DFT results

Task: estimate the HSE06 on r2SCAN geometries result for the recoil ejection of O from the surface of adsorbate-free monoclinic HfO2(001) surface after reconstruction (momentum imparted along the outward normal to O lying 2.13 Å below the uppermost atom and held to the surface by 4 O-Hf bonds, 1.06 nm² surface cell at 0 K) (remark: not checked against measurements).
Answer: unrelaxed removal energy of neutral O (all atoms fixed) 9.29 eV